First-principles data

- MgNi3N (Pm-3m, no. 221): r2SCAN ΔHf -0.20 eV/atom
- RbUN2 (Imma, no. 74): r2SCAN ΔHf -0.98 eV/atom
- ScMg5Pt6Sn3 (P3m1, no. 156): PBE ΔHf -0.78 eV/atom
- CaHfF6 (P-31c): HSE06 ΔHf -4.03 eV/atom